r²SCAN gives C2MgSnTi4 (No. 187) a Ti 3d projected DOS at the Fermi level (states/eV per Ti atom) of 0.55, a Sn 5s projected DOS at the Fermi level (states/eV per Sn atom) of 0.015, a Sn 5p projected DOS at the Fermi level (states/eV per Sn atom) of 0.11 and a C 2p projected DOS at the Fermi level (states/eV per C atom) of 0.035.
r²SCAN predicts that KO8P2Sb (No. 148) has a mean Bader effective charge QB of K of 0.91 e, a mean Bader effective charge QB of Sb of 3.25 e, a mean Bader effective charge QB of P of 3.88 e and a mean Bader effective charge QB of O of -1.49 e.